Calculated properties

rhombohedral barium hexafluorogermanate (No. 148) | DFT-r2SCAN | EFG Vzz (Ba) 2.59 ×10²¹ V/m² | Ba-site field-gradient asymmetry parameter 0.00 | magnitude of e²qQ/h at the Ba site 14.8 MHz | highest Ba NQR frequency 7.39 MHz | EFG Vzz (Ge) -1.14 ×10²¹ V/m² | Ge-site field-gradient asymmetry parameter 0.00
monoclinic C5H5ClN2 (No. 14) | r2SCAN+rVV10 | EFG Vzz (Cl) 33.2 ×10²¹ V/m² | Cl-site field-gradient asymmetry parameter 0.14 | magnitude of e²qQ/h at the Cl site 65.5 MHz | highest Cl NQR frequency 32.9 MHz
monoclinic copper vanadium telluride (CuVTe2) (No. 11) | DFT-r2SCAN | EFG Vzz (Cu) 1.56 ×10²¹ V/m² | Cu-site field-gradient asymmetry parameter 0.63 | magnitude of e²qQ/h at the Cu site 8.29 MHz | highest Cu NQR frequency 4.41 MHz | EFG Vzz (V) 1.80 ×10²¹ V/m² | V-site field-gradient asymmetry parameter 0.73
monoclinic sodium strontium bromide (Na2Sr3Br8) (No. 12) | r2SCAN+rVV10 | EFG Vzz (Na) 0.39 ×10²¹ V/m² | Na-site field-gradient asymmetry parameter 0.47 | magnitude of e²qQ/h at the Na site 0.990 MHz | highest Na NQR frequency 0.513 MHz
hexagonal intermetallic Ti2PdPtAl2 (No. 187) | DFT-r2SCAN | EFG Vzz (Ti) -4.18 ×10²¹ V/m² | Ti-site field-gradient asymmetry parameter 0.00 | magnitude of e²qQ/h at the Ti site 25.0 MHz | highest Ti NQR frequency 5.35 MHz | EFG Vzz (Pd) 8.79 ×10²¹ V/m² | Pd-site field-gradient asymmetry parameter 0.00
trigonal magnesium zinc telluride (MgZnTe2) (No. 156) | r2SCAN+rVV10 | EFG Vzz (Mg) 0.013 ×10²¹ V/m² | Mg-site field-gradient asymmetry parameter 0.00 | magnitude of e²qQ/h at the Mg site 0.063 MHz | highest Mg NQR frequency 0.019 MHz | EFG Vzz (Zn) -0.37 ×10²¹ V/m² | Zn-site field-gradient asymmetry parameter 0.00
tetragonal intermetallic Ca2Mg5Zn2Al (No. 127) | DFT-r2SCAN | EFG Vzz (Ca) 1.24 ×10²¹ V/m² | Ca-site field-gradient asymmetry parameter 0.81 | magnitude of e²qQ/h at the Ca site 1.22 MHz | highest Ca NQR frequency 0.243 MHz | EFG Vzz (Zn) -3.42 ×10²¹ V/m² | Zn-site field-gradient asymmetry parameter 0.59
Na3Er2SbTe6 (C2/m) | r2SCAN+rVV10 | EFG Vzz (Sb) -3.26 ×10²¹ V/m² | Sb-site field-gradient asymmetry parameter 0.02 | magnitude of e²qQ/h at the Sb site 42.8 MHz | highest Sb NQR frequency 12.8 MHz